DFT results

At the r²SCAN level, Ni_Ir in Sr₄IrO₆ (R3̄c) (1 in 4) shows a net spin moment of the cell of 3 μB and a largest spin moment on one atom of 0.550 μB.
According to rVV10, V substituting for Hf in HfAt4 (P-1) (1 in 6) has a net spin moment of the cell of 1 μB and a largest spin moment on one atom of 1.462 μB.
At the r²SCAN level, In_Gd (site 1 of 2) in gadolinium sesquioxide (Ia3̄) (1 in 16) shows a net spin moment of the cell of 105 μB and a largest spin moment on one atom of 6.751 μB.
According to r²SCAN+rVV10, Sb_Ge in BaZrGeO₅ (C2/c) (1 in 4) has a net spin moment of the cell of 1 μB and a largest spin moment on one atom of 0.201 μB.
According to TM, Ta_La in rhombohedral lanthanum aluminium oxide (R3̄c) (1 in 8) has a net spin moment of the cell of 2 μB and a largest spin moment on one atom of 1.262 μB.
At the r²SCAN level, Ge_Ga (site 2 of 3) in Ag₃Ga₂AlSe₆ (I4̄) (1 in 4) (remark: doubtful: the moment doesn't fit the electron count, so bands are partly filled on this k-mesh) shows a net spin moment of the cell of 0.768 μB and a largest spin moment on one atom of 0.116 μB.
According to LDA, Sn_P in MgZnSi₂P₄ (I4̄) (1 in 16) (remark: doubtful) has a net spin moment of the cell of 0.256 μB and a largest spin moment on one atom of 0.126 μB.
According to PBEsol, Cl_Se in AgAlSnSe₄ (I4̄) (1 in 20) has a net spin moment of the cell of 0.999 μB and a largest spin moment on one atom of 0.184 μB.
According to LDA, V_Al⁰ in dialuminum triselenide (I4₁md) (30-atom cell) (remark: doubtful) has a net spin moment of the cell of 0.319 μB and a largest spin moment on one atom of 0.087 μB.
According to PBEsol, Sn_I (site 2 of 2) in a sheet of LiInI₄O₁₂ (1 in 8) has a net spin moment of the cell of 1 μB and a largest spin moment on one atom of 0.493 μB.
According to r²SCAN, Rhᵢ⁰ in ZrRhAs (F4̄3m) (24-atom cell) has a net spin moment of the cell of 1 μB and a largest spin moment on one atom of 0.523 μB.
According to r²SCAN, V_Al⁰ in Ca₂AlGeP (P2₁/m) (30-atom cell) (remark: doubtful: the moment doesn't fit the electron count, so bands are partly filled on this k-mesh) has a net spin moment of the cell of 0.571 μB and a largest spin moment on one atom of 0.184 μB.
At the r²SCAN+D3(BJ) level, Cuᵢ⁰ in NaSrRhF₆ (P312) (27-atom cell) shows a net spin moment of the cell of 1 μB and a largest spin moment on one atom of 0.475 μB.
According to WC, S substituting for F in LiF2H (R-3m) (1 in 16) has a net spin moment of the cell of 1 μB and a largest spin moment on one atom of 0.461 μB.
According to vdW-DF2, Ag_Al in 3R-copper aluminum dioxide (1 in 16) has a net spin moment of the cell of 2 μB and a largest spin moment on one atom of 0.627 μB.
According to r²SCAN, Ge substituting for As in Co2AsO4Cl (P21/m) (1 in 4) has a net spin moment of the cell of 25 μB and a largest spin moment on one atom of 2.721 μB.